Calculations on La3RhPd2In3 (space group P-62m) with r2SCAN meta-GGA yield a nearest-neighbour bond length d(Rh–In) of 2.80 angstrom, a nearest-neighbour bond length d(Pd–In) of 2.99 angstrom and a nearest-neighbour bond length d(La–Pd) of 3.14 angstrom.
With r²SCAN+rVV10, we obtain for CsY$_{5}$Te$_{8}$ (space group C2/m) a nearest-neighbour bond length d(Y–Te) of 3.00 angstrom and a nearest-neighbour bond length d(Cs–Te) of 4.04 angstrom.
Calculations on CoAgSn4 (space group C2/c) with r2SCAN meta-GGA yield a nearest-neighbour bond length d(Co–Sn) of 2.62 angstrom and a nearest-neighbour bond length d(Ag–Sn) of 2.84 angstrom.
With r²SCAN+U, we obtain for Co3Mn2Cr3O16 (space group Cm) a nearest-neighbour bond length d(Cr–O) of 1.81 angstrom, a nearest-neighbour bond length d(Co–O) of 1.84 angstrom and a nearest-neighbour bond length d(Mn–O) of 1.87 angstrom.
Calculations on CaPb$_{2}$SnSe$_{4}$ (space group P2/m) with r²SCAN+rVV10 yield a nearest-neighbour bond length d(Ca–Se) of 2.97 angstrom, a nearest-neighbour bond length d(Sn–Se) of 2.99 angstrom and a nearest-neighbour bond length d(Pb–Se) of 3.06 angstrom.
Calculations on SrTiRuP2 (space group I-4m2) with r2SCAN meta-GGA yield a nearest-neighbour bond length d(Ru–P) of 2.43 angstrom, a nearest-neighbour bond length d(Ti–P) of 2.43 angstrom and a nearest-neighbour bond length d(Sr–P) of 3.24 angstrom.
Calculations on Sc$_{2}$CBr$_{2}$ (space group P$\bar{3}$m1) with r²SCAN+rVV10 yield a nearest-neighbour bond length d(Sc–C) of 2.36 angstrom and a nearest-neighbour bond length d(Sc–Br) of 2.72 angstrom.
Calculations on Y$_{2}$TiGaN (space group P4/mmm) with r2SCAN meta-GGA yield a nearest-neighbour bond length d(Ti–N) of 2.04 angstrom, a nearest-neighbour bond length d(Y–N) of 2.41 angstrom and a nearest-neighbour bond length d(Y–Ga) of 3.16 angstrom.
With r2SCAN meta-GGA, we obtain for Sr2Pd4Ga3Sn (space group P-4m2) a nearest-neighbour bond length d(Pd–Ga) of 2.53 angstrom, a nearest-neighbour bond length d(Pd–Sn) of 2.66 angstrom and a nearest-neighbour bond length d(Sr–Pd) of 3.34 angstrom.
Calculations on Sr$_{7}$GeN$_{6}$ (space group Pbcn) with r2SCAN meta-GGA yield a nearest-neighbour bond length d(Ge–N) of 1.91 angstrom and a nearest-neighbour bond length d(Sr–N) of 2.48 angstrom.
With r²SCAN+rVV10, we obtain for AgBr$_{7}$ (space group P$\bar{1}$) a shortest Br–Br bond length of 2.43 angstrom and a nearest-neighbour bond length d(Ag–Br) of 2.59 angstrom.
Calculations on Ag3Bi2GeTe6 (space group C2/m) with r²SCAN+rVV10 yield a nearest-neighbour bond length d(Ag–Te) of 2.91 angstrom, a nearest-neighbour bond length d(Ge–Te) of 2.99 angstrom and a nearest-neighbour bond length d(Bi–Te) of 3.05 angstrom.
Calculations on LaNiAs (space group P6$_{3}$/mmc) with r2SCAN meta-GGA yield a nearest-neighbour bond length d(Ni–As) of 2.40 angstrom and a nearest-neighbour bond length d(La–Ni) of 3.16 angstrom.
With r2SCAN meta-GGA, we obtain for CaMnFeP2 (space group I-4m2) a nearest-neighbour bond length d(Fe–P) of 2.32 angstrom, a nearest-neighbour bond length d(Mn–P) of 2.32 angstrom and a nearest-neighbour bond length d(Ca–P) of 3.13 angstrom.
Calculations on AuCrF$_{6}$ (space group R$\bar{3}$) with r²SCAN+U yield a nearest-neighbour bond length d(Cr–F) of 1.89 angstrom and a nearest-neighbour bond length d(Au–F) of 2.14 angstrom.
Calculations on BaYAuSi3 (space group Fmmm) with r2SCAN meta-GGA yield a shortest Si–Si bond length of 2.30 angstrom, a nearest-neighbour bond length d(Au–Si) of 2.43 angstrom, a nearest-neighbour bond length d(Y–Si) of 3.14 angstrom and a nearest-neighbour bond length d(Ba–Au) of 3.35 angstrom.
With r2SCAN meta-GGA, we obtain for MgRh3 (space group I4/mmm) a nearest-neighbour bond length d(Mg–Rh) of 2.71 angstrom and a shortest Rh–Rh bond length of 2.71 angstrom.
Calculations on AgAuAl (space group P$\bar{6}$m2) with r2SCAN meta-GGA yield a nearest-neighbour bond length d(Au–Al) of 2.57 angstrom and a shortest Ag–Ag bond length of 2.93 angstrom.
Calculations on Ag$_{6}$ZnIn$_{2}$ (space group P4$_{2}$/mnm) with r2SCAN meta-GGA yield a nearest-neighbour bond length d(Ag–Zn) of 2.85 angstrom and a nearest-neighbour bond length d(Ag–In) of 2.90 angstrom.
Calculations on Ni$_{2}$TiGe (space group Fm$\bar{3}$m) with r2SCAN meta-GGA yield a nearest-neighbour bond length d(Ni–Ge) of 2.52 angstrom and a nearest-neighbour bond length d(Ni–Ti) of 2.52 angstrom.
Calculations on GdCuI (space group C2/m) with r²SCAN+rVV10 yield a shortest Cu–Cu bond length of 2.37 angstrom, a nearest-neighbour bond length d(Gd–Cu) of 2.89 angstrom and a nearest-neighbour bond length d(Gd–I) of 3.18 angstrom.
Calculations on Ba$_{2}$SrUAs$_{4}$ (space group P2/m) with r²SCAN+rVV10 yield a nearest-neighbour bond length d(U–As) of 2.74 angstrom, a nearest-neighbour bond length d(Sr–As) of 3.11 angstrom and a nearest-neighbour bond length d(Ba–As) of 3.22 angstrom.
With r2SCAN meta-GGA, we obtain for PdVO$_{4}$ (space group I4$_{1}$md) a nearest-neighbour bond length d(V–O) of 1.88 angstrom and a nearest-neighbour bond length d(Pd–O) of 1.99 angstrom.
With r2SCAN meta-GGA, we obtain for LaSc$_{2}$Ag (space group P4mm) a nearest-neighbour bond length d(Sc–Ag) of 2.88 angstrom, a shortest Sc–Sc bond length of 3.22 angstrom and a nearest-neighbour bond length d(La–Ag) of 3.37 angstrom.
With r2SCAN meta-GGA, we obtain for LaAgO$_{2}$ (space group R$\bar{3}$m) a nearest-neighbour bond length d(Ag–O) of 2.04 angstrom and a nearest-neighbour bond length d(La–O) of 2.44 angstrom.
With r²SCAN+rVV10, we obtain for La$_{6}$NiTe$_{2}$ (space group P$\bar{6}$2m) a nearest-neighbour bond length d(La–Ni) of 2.91 angstrom and a nearest-neighbour bond length d(La–Te) of 3.33 angstrom.
With r2SCAN meta-GGA, we obtain for ordered SrMg$_{0.5}$Zn$_{1.5}$Ge$_{2}$ (space group P$\bar{4}$m2) a nearest-neighbour bond length d(Zn–Ge) of 2.48 angstrom, a nearest-neighbour bond length d(Mg–Ge) of 2.67 angstrom and a nearest-neighbour bond length d(Sr–Zn) of 3.33 angstrom.
Calculations on Zr2ZnIn3 (space group Cmmm) with r2SCAN meta-GGA yield a nearest-neighbour bond length d(Zr–In) of 2.99 angstrom, a shortest In–In bond length of 3.02 angstrom and a nearest-neighbour bond length d(Zr–Zn) of 3.02 angstrom.
With r²SCAN+rVV10, we obtain for orthorhombic Cs3NdCl6 (space group Pbcm, no. 57) a nearest-neighbour bond length d(Nd–Cl) of 2.71 angstrom and a nearest-neighbour bond length d(Cs–Cl) of 3.35 angstrom.
Calculations on NbMnCo2 (space group Fm-3m) with r2SCAN meta-GGA yield a nearest-neighbour bond length d(Mn–Co) of 2.58 angstrom and a nearest-neighbour bond length d(Nb–Co) of 2.58 angstrom.
With r2SCAN meta-GGA, we obtain for Rb2Au2Sn (space group C2/c) a nearest-neighbour bond length d(Au–Sn) of 2.81 angstrom and a nearest-neighbour bond length d(Rb–Au) of 3.40 angstrom.
Calculations on Li$_{3}$ScNp$_{2}$Se$_{6}$ (space group C2/m) with r2SCAN meta-GGA yield a nearest-neighbour bond length d(Li–Se) of 2.74 angstrom, a nearest-neighbour bond length d(Sc–Se) of 2.75 angstrom and a nearest-neighbour bond length d(Np–Se) of 2.92 angstrom.